We ran mBEEF on orthorhombic LaAu intermetallic [Cmcm, No. 63] and found that its DOS near EF (about ±0.2 eV) is 0.691 states/eV per atom and its ⟨vF⟩ is 4.635 10⁵ m/s.
We ran PBEsol on TiAgCu4 [F-43m] (+1.5% shear strain between [001] and [110]) and found that its DOS near EF (about ±0.2 eV) is 0.692 states/eV per atom, its strain energy per atom is 0.739 meV/atom and its shearing stress is 1.202 GPa.
We ran HSEsol on tetragonal YFe2Si2 (yttrium iron silicide) [I4/mmm, No. 139] and found that its DOS near EF (about ±0.2 eV) is 0.441 states/eV per atom.
We ran TM on zinc-blende cobalt mononitride (-4.5% axial strain in the [110] direction) and found that its DOS near EF (about ±0.2 eV) is 0.729 states/eV per atom, its ⟨vF⟩ is 4.750 10⁵ m/s, its strain energy per atom is 8.122 meV/atom and its uniaxial stress σ (positive in tension) is -6.135 GPa.
We ran r2SCAN on tetragonal W3Si4 (tungsten silicide) [I4/mmm, No. 139] (applied [110]–[001] shear of +2.25%) and found that its DOS near EF (about ±0.2 eV) is 0.170 states/eV per atom, its strain energy per atom is 4.952 meV/atom and its shearing stress is 5.138 GPa.
We ran HSE06 on Pt2Ni2CuRu3 [Fmmm] (+2% biaxial strain in the (001) plane) and found that its DOS near EF (about ±0.2 eV) is 0.873 states/eV per atom, its strain energy per atom is 10.00 meV/atom and its direction-averaged in-plane stress σip (positive for tension) is 5.712 GPa.
We ran HSE06 on tetragonal ZrTiSb (zirconium titanium antimonide) [P4/nmm, No. 129] and found that its DOS near EF (about ±0.2 eV) is 0.482 states/eV per atom.
When hexagonal TiAl2 intermetallic [P6222, No. 180] (keeping the TiSi2 lattice) is calculated with r2SCAN, the DOS near EF (about ±0.2 eV) is 1.161 states/eV per atom.
When orthorhombic AlGe (aluminum germanide) [Cmc21, No. 36] is calculated with HSE06, the DOS near EF (about ±0.2 eV) is 0.110 states/eV per atom.
When tetragonal SrCoZn6 intermetallic [P4/mmm, No. 123] is calculated with HSE06, the DOS near EF (about ±0.2 eV) is 0.419 states/eV per atom, the spin polarisation in the vicinity of the Fermi level is -0.22 % and the largest local spin magnetic moment μ_spin is 1.991 μB.
We ran MS-B86bl on YScSe2 [R-3m] and found that its DOS near EF (about ±0.2 eV) is 0.567 states/eV per atom and its ⟨vF⟩ is 6.217 10⁵ m/s.
When tetragonal HfTaAl2 intermetallic [P4/mmm, No. 123] is calculated with HSE12, the DOS near EF (about ±0.2 eV) is 0.374 states/eV per atom.
When orthorhombic Ta3MoC4 (tantalum molybdenum carbide) [Pmmm, No. 47] is calculated with HSE06, the DOS near EF (about ±0.2 eV) is 0.317 states/eV per atom, the modulus of rigidity (Hill average) is 238.1 GPa, the aggregate Young's modulus Y (VRH) is 583.5 GPa, the Poisson's ratio from the Hill-averaged bulk and shear moduli is 0.225, the isotropic aggregate VP is 7.131 km s⁻¹ and the aggregate shear-wave velocity VS is 4.246 km s⁻¹.
When cubic perovskite MoBaO3 [Pm-3m, No. 221] (-1% axial strain in the [001] direction) is calculated with OFR2, the DOS near EF (about ±0.2 eV) is 0.377 states/eV per atom, the strain energy per atom is 0.799 meV/atom and the uniaxial stress σ (positive in tension) is -2.300 GPa.
When hexagonal Ta4Pt3 intermetallic [P6/mmm, No. 191] (keeping the Ta4Co3 lattice) is calculated with r2SCAN (remark: doubtful), the DOS near EF (about ±0.2 eV) is 0.412 states/eV per atom.
When trigonal Pd2In3 intermetallic [P-3m1, No. 164] (+2.4% axial strain in the [0001] direction) is calculated with TM, the DOS near EF (about ±0.2 eV) is 0.284 states/eV per atom and the uniaxial stress σ (positive in tension) is 3.403 GPa.
When monoclinic HfNbMo2N4 (hafnium niobium molybdenum nitride) [P2/m, No. 10] (keeping the HfZrMo2N4 lattice) is calculated with rMS-RPBEl, the DOS near EF (about ±0.2 eV) is 0.423 states/eV per atom.
We ran revTPSS on tetragonal HfAgZn intermetallic [P4/nmm, No. 129] and found that its DOS near EF (about ±0.2 eV) is 0.502 states/eV per atom.
When A15 Cr3Ge (biaxially strained by -2% in the (001) plane) is calculated with PBEsol, the DOS near EF (about ±0.2 eV) is 0.723 states/eV per atom, the strain energy per atom is 16.27 meV/atom and the direction-averaged in-plane stress σip (positive for tension) is -11.70 GPa.
When orthorhombic RhPtAl2 intermetallic [Cmmm, No. 65] (keeping the RhNiAl2 lattice) is calculated with HSE03 (remark: doubtful: it relaxed to a cell whose proportions differ from the given one's by over 8%), the DOS near EF (about ±0.2 eV) is 0.265 states/eV per atom and the ⟨vF⟩ is 8.378 10⁵ m/s.
When NiSi2 [Fm-3m] (+1.5% biaxial strain in the (110) plane) is calculated with HSE06, the DOS near EF (about ±0.2 eV) is 0.242 states/eV per atom, the ⟨vF⟩ is 7.543 10⁵ m/s, the strain energy per atom is 4.826 meV/atom and the direction-averaged in-plane stress σip (positive for tension) is 4.132 GPa.
We ran WC on fluorite-type PtSn2 [Fm-3m] and found that its DOS near EF (about ±0.2 eV) is 0.356 states/eV per atom and its ⟨vF⟩ is 8.801 10⁵ m/s.
We ran HSE06 on trigonal LuAl2Si2 (lutetium aluminum silicide) [P-3m1, No. 164] (biaxially strained by -1.6% in the (0001) plane) and found that its DOS near EF (about ±0.2 eV) is 0.278 states/eV per atom, its strain energy per atom is 4.819 meV/atom and its direction-averaged in-plane stress σip (positive for tension) is -2.488 GPa.
When orthorhombic Ca2Rh2Zn intermetallic [Immm, No. 71] is calculated with optB88-vdW, the DOS near EF (about ±0.2 eV) is 0.566 states/eV per atom.